DFT results

1. Ba₂HfO₄ (I4/mmm, #139): DFT-r2SCAN density 7.34 g cm⁻³, E_compound − E_competing phases -10 meV/atom, E_coh 6.54 eV atom⁻¹
2. CaSn2O3 (Pnma): DFT-r2SCAN density 5.12 g cm⁻³, E_compound − E_competing phases 133 meV/atom, E_coh 4.78 eV atom⁻¹
3. Fe₄Pd₅ (I4/mmm, #139): DFT-r2SCAN density 9.99 g cm⁻³, E_compound − E_competing phases 41 meV/atom, E_coh 4.44 eV atom⁻¹, DOS at E_F 0.86 per eV per atom
4. WMo₂ (Fmmm, #69): DFT-r2SCAN density 13.21 g cm⁻³, E_compound − E_competing phases 6 meV/atom, E_coh 6.41 eV atom⁻¹, DOS at E_F 0.48 per eV per atom
5. Sr₃GeO₅ (I4cm, #108): r2SCAN+rVV10 density 5.26 g cm⁻³, E_compound − E_competing phases 18 meV/atom, E_coh 5.52 eV atom⁻¹
6. B20 ruthenium monosilicide: DFT-r2SCAN density 8.24 g cm⁻³, E_compound − E_competing phases -77 meV/atom, E_coh 6.13 eV atom⁻¹; vs lab value: density 8.25 g/cm³ (FeSi type)
7. LiZr₃Te₆ (P-3m1, #164): r2SCAN+rVV10 density 6.11 g cm⁻³, E_compound − E_competing phases 11 meV/atom, E_coh 4.55 eV atom⁻¹, DOS at E_F 0.34 per eV per atom
8. Li₂Mn₃O₇ (P-1, #2): DFT-r2SCAN density 4.12 g cm⁻³, E_compound − E_competing phases 17 meV/atom, E_coh 4.86 eV atom⁻¹
9. MgV₈O₂₀ (P-1, #2): r2SCAN+rVV10 density 3.48 g cm⁻³, E_compound − E_competing phases 27 meV/atom, E_coh 5.97 eV atom⁻¹
10. KAgCd (Imm2, #44): DFT-r2SCAN density 5.03 g cm⁻³, E_compound − E_competing phases 41 meV/atom, E_coh 1.62 eV atom⁻¹, DOS at E_F 0.36 per eV per atom
11. NdPtGa3 (I-4m2): DFT-r2SCAN density 9.64 g cm⁻³, E_compound − E_competing phases 79 meV/atom, DOS at E_F 0.38 per eV per atom
12. Tl₃PrS₃ (P2₁/m, #11): DFT-HSE06 density 6.20 g cm⁻³, E_compound − E_competing phases -14 meV/atom